First-principles data

compound	symmetry	system	theory	electrical resistivity due to phonon scattering at 77 K in the Ziman approximation, using r2SCAN with any correction for spin-orbit interaction [μΩ-cm]
PtRhCa$_{2}$P$_{2}$	Pmc2$_{1}$	-	the Boltzmann equation for a metal (r²SCAN, scaled by Ziman's formula, with PBEsol's spin-orbit correction)	17.55
CuSbSe	Pmn2$_{1}$	-	the Boltzmann equation for a metal (r²SCAN, scaled by Ziman's formula, with PBEsol's spin-orbit correction)	11.17
Pt$_{4}$Ir$_{5}$	I4/mmm	-	the Boltzmann equation for a metal (r²SCAN, scaled by Ziman's formula, with PBEsol's spin-orbit correction)	4.03
PdPt$_{2}$Si	Cmcm	-	the Boltzmann equation for a metal (r²SCAN, scaled by Ziman's formula, with PBEsol's spin-orbit correction)	3.71
La3Te4	I-43d	-	the Boltzmann equation for a metal (r²SCAN, scaled by Ziman's formula, with PBEsol's spin-orbit correction)	60.11
CuPtBa$_{2}$	R3m	-	the Boltzmann equation for a metal (r²SCAN, scaled by Ziman's formula, with PBEsol's spin-orbit correction)	7.96
AgSnSe2	R-3m	-	the Boltzmann equation for a metal (r²SCAN, scaled by Ziman's formula, with PBEsol's spin-orbit correction)	7.12
AuCu3-type Tl$_{3}$Y	Pm$\bar{3}$m	-	the Boltzmann equation for a metal (r²SCAN, scaled by Ziman's formula, with PBEsol's spin-orbit correction)	6.42
SnNb$_{4}$C$_{2}$	Cmcm	-	the Boltzmann equation for a metal (r²SCAN, scaled by Ziman's formula, with PBEsol's spin-orbit correction)	12.89
TaRu7	P-6m2	-	the Boltzmann equation for a metal (r²SCAN, scaled by Ziman's formula, with PBEsol's spin-orbit correction)	3.20
GaPtSr$_{2}$	Amm2	spin-orbit: if heavy	the Boltzmann equation for a metal (r²SCAN, scaled by Ziman's formula, with PBEsol's spin-orbit correction)	6.82
GaZn$_{2}$Ta	P4/mmm	-	the Boltzmann equation for a metal (r²SCAN, scaled by Ziman's formula, with PBEsol's spin-orbit correction)	1.06